First-principles data

| Compound | System | Theory | Remark | E$_{FS}$ relative to neutral site + H$_2$S(g) [eV] |
|---|---|---|---|---|
| an O vacancy near the interface of amorphous SiO2 on amorphous InGaZnO4 (model 2) | 1.8 Å into the amorphous SiO2 from interface 1, total charge 0, reaction: among the atoms of Si-Si + H2S, a step that breaks In-O, In-O, In-O, Zn-O, O-H, Si-S and S-H and forms Ga-O, In-O, In-O, In-O, In-O, In-S, Zn-S, Zn-O, O-H, Si-S and Si-H | HSE06 | one path at one site in one model; may include a change elsewhere in the stack; not checked against measurements | -3.01 |